Calculated properties

Q: What does r2SCAN+U+rVV10 give for tetragonal Cs2CrCl4 (cesium tetrachlorochromate(II)) (space group I4/mmm)?
A: The Re(ε) at 633 nm is 2.2 and the imaginary part of the relative permittivity at 633 nm is 0.07.